an extra Sb atom in amorphous Ti47N33O20, relaxed from the largest voids, mean over sites
functional: RPBE on r2SCAN geometries
remark: not checked against measurements; a learned potential made the glass; the glass settled further at some sites
solution energy relative to bulk Sb: 0.99 eV

hexagonal WC [#187], interstitial Br atom (Br_i), most stable site, Br takes a site of C and pushes that atom out, Br next to 6 W and 9 C, host C displaced off the lattice sites, Br taken from Br2 gas
functional: DFT (r2SCAN)
remark: not checked against measurements; the small cell strains the interstitial, raising its energy
solution energy E_sol excluding zero-point energy: 10.84 eV
solution energy E_sol including zero-point energy: 10.89 eV